Computed values

| Compound | Space group | Case | Functional | Remark | Electron band mass [m₀] | measured |
|---|---|---|---|---|---|---|
| rhombohedral CaAgTeI | R-3m | - | DFT (LDA) | - | 0.26 | - |
| monoclinic fluorobenzoic acid (C7H5FO2) | P2_1 | - | MS-PBEl | doubtful | 4.41 | - |
| monoclinic cesium niobium sulfide Cs3Nb2S11 | C2/c | - | DFT-PBEsol | doubtful: the differences between the cells may be largely numerical noise or rounding | 4.15 | - |
| monoclinic C2I4O2Pt2 | C2/c | - | r2SCAN+D3(BJ) | doubtful | 2.34 | - |
| KTlMnSnI6 | R3 | - | TASK | - | 0.38 | - |
| tetragonal sodium aluminum hydride Na2AlH5 | P4/mmm | - | SCAN | - | 0.44 | - |
| monoclinic ordered K1.5Na0.5AuSb | Pm | - | v2-sregTM | - | 0.28 | - |
| cubic ordered Zr0.75Ti0.25O2 | P-43m | +2.4% equibiaxial strain in (001), other strain components zero | DFT-PBEsol | doubtful: two programs disagree under PBEsol | 2.60 | - |
| Sc3Ga2N5 | I-4m2 | - | r2SCAN+rVV10 | - | 0.83 | - |
| R-niobium pentoxide | - | [001] axis strained by +2.4%, remaining dimensions unchanged | DFT (LDA) | - | 0.63 | unstrained Nb2O5 (phase not stated): electron mass = 3 m_e (density-of-states) |
| Pb2Hg3S4Se | Imm2 | - | MS-PBEl | doubtful | 0.43 | - |
| monoclinic ordered Rb0.5K0.5Cu2Cl2I | Pm | - | optB88-vdW | - | 0.37 | - |